DFT results

HfTiSe₂Te₂ (P-3m1) (under uniaxial strain of +1.5% in the [11-20] direction) was studied in r2SCAN+D3(BJ), where its electronic DOS in a window of about ±0.2 eV centered on the Fermi energy equals 0.408 states/eV per atom, its E(ε) − E(0) equals 1.694 meV/atom and its uniaxial stress (+ tensile, − compressive) equals 1.375 GPa.